First-principles data

V5Mo2 (#12) by r2SCAN meta-GGA -> mean Bader atomic volume of vanadium 12.0 Å^3, mean Bader atomic volume of molybdenum 18.6 Å^3